DFT results

GAM run on HfZr2 in Cmcm, (001) surface, 10.1 Å film finished: theoretical band gap = 0.00 eV [measured: bulk HfZr2 (phase not stated): band gap 0 eV (a metal, no gap)]
SevenNet-l3i5 (machine-learned potential) run on ZrTiAs2 in P-3m1, (11-20) surface, 7.4 Å film finished: surface energy = 1.20 J/m²
PBEsol run on Al5ScAs5Se in P1, #1 finished: energy of formation = -0.47 eV per atom
vdW-DF-cx run on (11-20)-oriented SnAlBaH surface in P3m1, #156, film thickness 11.4 Å finished: ionization potential = 3.87 eV
r2SCAN+rVV10 run on HfZr3V2N6 in P-1 finished: density of states within about 0.4 eV of the Fermi level = 0.465 states/eV per atom
r2SCAN run on (010)-oriented LuH2O2Cl surface in P21/m, #11, film thickness 5.2 Å finished: electron affinity = 2.64 eV
PET-OMat-S (machine-learned potential) run on SrCaSn2Te4 in P2/m, Ge substituting for Sn (site 1 of 2), 1 in 8 finished: substitution energy = 0.70 eV
AM05 run on PtIr5W2 in Amm2, #38, Rh incorporated on the Ir sublattice (site 2 of 3), 1 out of 20 finished: density of states within about 0.4 eV of the Fermi level = 0.680 states/eV per atom
r2SCAN run on Sc3Sb2Te in C2/m, #12 finished: volume = 25.5 Å³ per atom
r2SCAN+rVV10 run on NbFeGe in Pnma, (001) surface, 10.5 Å film finished: surface energy = 1.91 J/m²
PBEsol+SOC run on Co2SrPAs in I4mm, #107 finished: density of states within about 0.2 eV of the Fermi level = 0.750 states/eV per atom, largest spin moment on one atom = 0.289 μB, largest orbital moment on one atom, in size = 0.003 μB
r2SCAN run on WLuO4 in C2/c, #15 finished: density of states within about 0.4 eV of the Fermi level = 0.443 states/eV per atom